Simulation summary

Formula  System  Theory  Remark  ΔE‡ measured from the separated reactants [eV]  Transition-state energy relative to the adsorbed products [eV]
amorphous SiO2 with 4.1 OH per nm²  etch step (*O)SiCl3 + HCl(g) + H2O(g) → *OH + H2O(g) + SiCl4(g) (HCl breaking the last Si-O back bond, with H2O as the proton's relay; once the site has reacted with 2 HCl), at the Si that starts bonded to O at 1.61, Cl at 2.01, Cl at 2.03 and Cl at 2.04 Å, whose 1.61 Å bond breaks, 1.45 nm² cell  rev-vdW-DF2//r²SCAN+rVV10  r2SCAN+rVV10 missed its lab check on barriers; one patch of a glass that a learned potential made; one site of one small amorphous model; the surface is metastable, as it has a lower form  0.13  0.50